First-principles data

tetragonal Ge2 W1 (space group I4/mmm, No. 139)
functional: WC
electronic density of states near the Fermi level (within about 0.4 eV): 0.270 states/eV per atom

BaSrAg2Zn2 (space group P-3m1), neutral Sr vacancy, 24-atom cell
functional: r²SCAN+SOC
electronic density of states near the Fermi level (within about 0.4 eV): 0.619 states/eV per atom

hexagonal Hf3 Sb3 Ti2 (space group P63/mcm, No. 193), Nb substituting for Ti, 12.5% Nb doping
functional: r2SCAN
electronic density of states near the Fermi level (within about 0.4 eV): 0.758 states/eV per atom

orthorhombic Al12 Nb2 Ti1 W1 (space group Cmm2, No. 35)
functional: LAK
electronic density of states near the Fermi level (within about 0.4 eV): 0.177 states/eV per atom

ScTaC2 (space group Pmmn)
functional: r2SCAN
electronic density of states near the Fermi level (within about 0.4 eV): 0.134 states/eV per atom

hexagonal Si3 Ti5 (space group P63/mcm, No. 193), Nb substituting for Ti (15-fold site), 5% Nb doping
functional: MVS
electronic density of states near the Fermi level (within about 0.4 eV): 0.668 states/eV per atom

hexagonal Pb3 Se1 Zr5 (space group P63/mcm, No. 193), P substituting for Se, 1/4 substitution
functional: PBEsol
electronic density of states near the Fermi level (within about 0.4 eV): 0.517 states/eV per atom

AlB2-type ScB2, Ga substituting for Sc, 25% Ga doping
functional: r2SCAN
electronic density of states near the Fermi level (within about 0.4 eV): 0.289 states/eV per atom

W3MoRu12 (space group Pmm2)
functional: HISS
electronic density of states near the Fermi level (within about 0.4 eV): 0.843 states/eV per atom

tetragonal Ag1 Al6 Sr1 (space group P4/mmm, No. 123)
functional: vdW-DF2
electronic density of states near the Fermi level (within about 0.4 eV): 0.272 states/eV per atom

rhombohedral Cu4 Pt3 (space group R3, No. 146)
functional: HSE06
electronic density of states near the Fermi level (within about 0.4 eV): 0.433 states/eV per atom

tetragonal Ir1 Si3 Th1 (space group I4mm, No. 107)
functional: HSE12
electronic density of states near the Fermi level (within about 0.4 eV): 0.271 states/eV per atom

hexagonal Rh3 Ta4 (space group P6/mmm, No. 191), neutral Ta vacancy (15-fold site), simulation box of 28 atoms
functional: AM05
electronic density of states near the Fermi level (within about 0.4 eV): 0.741 states/eV per atom

trigonal In3 Ni1 Si2 Y3 (space group P31m, No. 157), neutral Y self-interstitial, simulation box of 27 atoms
functional: HSE06
electronic density of states near the Fermi level (within about 0.4 eV): 0.398 states/eV per atom

MgRuSi4 (space group Fmmm), neutral Si interstitial, 24-atom cell
functional: PBEsol
remark: doubtful: the cell, or its vacuum, may be too small for this result
electronic density of states near the Fermi level (within about 0.4 eV): 0.243 states/eV per atom

LaPd9In2 (space group P4/mmm), Cd substituting for In, 1 in 4
functional: PBEsol
electronic density of states near the Fermi level (within about 0.4 eV): 0.723 states/eV per atom

Ag4Pd2InSb (space group Immm)
functional: MS-PBEl
electronic density of states near the Fermi level (within about 0.4 eV): 0.368 states/eV per atom

orthorhombic B2 Fe2 Nb1 Ta1 (space group Amm2, No. 38), Co substituting for Fe (next to 1 B, 4 Fe, 1 Nb and 4 Ta), 1/10 substitution
functional: PBEsol
electronic density of states near the Fermi level (within about 0.4 eV): 0.452 states/eV per atom
degree of spin polarisation around E_F: -20.19 %
total magnetic moment per cell: 18.94 μB
largest atomic spin magnetic moment: 2.171 μB

1T-TaS2 (space group P-3m1)
functional: r²SCAN+D3(BJ)-ATM+SOC
electronic density of states near the Fermi level (within about 0.4 eV): 0.460 states/eV per atom

Sc5Fe2Cu (space group Fmmm), Ag substituting for Cu, 1 in 4
functional: r²SCAN+rVV10+SOC
electronic density of states near the Fermi level (within about 0.4 eV): 1.066 states/eV per atom

triclinic Ag1 Au2 Pd4 (space group P1, No. 1)
functional: HSE12
electronic density of states near the Fermi level (within about 0.4 eV): 0.509 states/eV per atom

Ti2Pt2SSe7 (space group P3m1), Sb substituting for Se (site 6 of 7), 1 in 21
functional: r²SCAN+SOC
electronic density of states near the Fermi level (within about 0.4 eV): 0.297 states/eV per atom

TiAl3-type Pd3In (space group I4/mmm)
functional: LDA
electronic density of states near the Fermi level (within about 0.4 eV): 0.558 states/eV per atom

Ca6MoO8 (space group I4/mmm), Cu substituting for Ca, 1 in 12
functional: PBEsol+U
electronic density of states near the Fermi level (within about 0.4 eV): 0.214 states/eV per atom
degree of spin polarisation around E_F: 99.94 %
total magnetic moment per cell: 3 μB
largest atomic spin magnetic moment: 1.674 μB

Pt2Ni12Ge7 (space group P-6), Ga substituting for Ge (site 1 of 3), 1 in 14
functional: r²SCAN+SOC
electronic density of states near the Fermi level (within about 0.4 eV): 0.504 states/eV per atom

trigonal C6 Cr1 Nb2 Ta3 (space group P3m1, No. 156)
functional: r2SCAN
electronic density of states near the Fermi level (within about 0.4 eV): 0.308 states/eV per atom
degree of spin polarisation around E_F: -2.48 %
largest atomic spin magnetic moment: 2.285 μB

tetragonal Hf1 In2 Pd1 (space group P4/mmm, No. 123)
functional: r²SCAN+SOC
electronic density of states near the Fermi level (within about 0.4 eV): 0.390 states/eV per atom

tetragonal B2 Mo3 (space group P4/mbm, No. 127)
functional: r2SCAN
electronic density of states near the Fermi level (within about 0.4 eV): 0.486 states/eV per atom

Ge4C (space group P-1), In substituting for Ge (site 4 of 4), 1 in 24
functional: r²SCAN+D3(BJ)
electronic density of states near the Fermi level (within about 0.4 eV): 0.080 states/eV per atom

orthorhombic Sc6 Si1 Zn5 (space group Cmmm, No. 65)
functional: vdW-DF-cx
electronic density of states near the Fermi level (within about 0.4 eV): 0.728 states/eV per atom

rhombohedral As1 Au3 Mg4 (space group R-3m, No. 166)
functional: WC
electronic density of states near the Fermi level (within about 0.4 eV): 0.271 states/eV per atom

MnCoPt6 (space group P4/mmm), Cu substituting for Co, 1 in 4
functional: r²SCAN+rVV10
remark: not the ground state
electronic density of states near the Fermi level (within about 0.4 eV): 0.764 states/eV per atom
degree of spin polarisation around E_F: -3.15 %
total magnetic moment per cell: 29.03 μB
largest atomic spin magnetic moment: 4.166 μB